First-principles data

compound & space group & functional & remark & phonon-limited electrical resistivity at 295 K [μΩ·cm] & phonon-limited electrical resistivity at 373 K [μΩ·cm] & phonon-limited electrical resistivity at 673 K [μΩ·cm] \\
\hline
AuGa$_{2}$ & Fm$\bar{3}$m, No. 225 & RPBE + Boltzmann transport & the same calculation in r2SCAN missed its lab check & 11.8 & 15.0 & 27.3 \\